## In3GaAlPAs4 [Cm]
DFT (LDA) results
remark: doubtful: it includes the strain energy of another functional's geometry
alloy formation enthalpy from the Imm2 parent compounds Ga$_4$AlPAs$_4$ and In$_4$AlPAs$_4$: 4.141 meV per atom